Compound  Case  Method  Remark  0 K thermochemical threshold energy [eV]
the gas-phase dissociative ionization e⁻ + Rh(C4H6) → Rh + 1,3-C4H6⁺ + 2 e⁻  ligand: butadiene  B2GP-PLYP-D3(BJ)//ωB97X-D3(BJ)  not checked against measurements; a ground state's spin is unsure; an atom's spin-orbit lowering may be too small  10.98
Si(NH2)2⁺ + H + 2e⁻ channel in electron ionization of gaseous SiH(NH2)2  -  B2GP-PLYP-D3(BJ)//ωB97X-D3(BJ)  not checked against measurements  9.83
gas-phase reaction e + MoH2F → MoH2⁺ + F + 2e with rearrangement of the fragment ion  -  CCSD(T)//ωB97X-D3(BJ)  not checked against measurements  12.20
NbO(OH)⁺ + O + 2e⁻ channel in electron ionization of gaseous NbO2(OH)  -  CCSD(T)//ωB97X-D3(BJ)  not checked against measurements; some of this molecule's thresholds have a large triples correction  14.15
gas-phase dissociative ionization e⁻ + GaMeI2 → GaMeI + I⁺ + 2 e⁻  -  CCSD(T)//ωB97X-D3(BJ)  not checked against measurements  13.33
gas-phase ion-pair formation e⁻ + EtCOOH → CH3CH2CO⁺ + OH⁻ + e⁻  parent molecule: propionic acid  ωB97M-V//ωB97X-D3(BJ)  not checked against measurements  9.68
gas-phase dissociative ionization e⁻ + ZnH(OSiMe3) → ZnH⁺ + OSiMe3 + 2 e⁻  -  r2SCAN-D4//ωB97X-D3(BJ)  not checked against measurements  12.51
gas-phase ion-pair formation e⁻ + HfCp2(NH2)2 → HfCp2(NH2)⁺ + NH2⁻ + e⁻  -  r2SCAN-D4//ωB97X-D3(BJ)  not checked against measurements  8.39
fragmentation of gaseous IrH(PF3)4 into IrH(PF3)3 and PF3⁻ upon electron capture  -  r2SCAN-D4//ωB97X-D3(BJ)  not checked against measurements  2.12
gas-phase dissociative electron attachment e⁻ + IrMeF → IrMe⁻ + F  -  r2SCAN-D4//ωB97X-D3(BJ)  not checked against measurements; a ground state's spin is unsure  3.12
gas-phase electron-impact dissociative ionization e + Sn(SH)4 → Sn(SH)3⁺ + SH + 2e  -  PBE0-D3(BJ)//ωB97X-D3(BJ)  not checked against measurements  10.04
appearance of Br⁺ from gaseous TiClBr under electron impact (co-products: TiCl + 2 e⁻)  -  B2GP-PLYP-D3(BJ)//ωB97X-D3(BJ)  not checked against measurements  16.11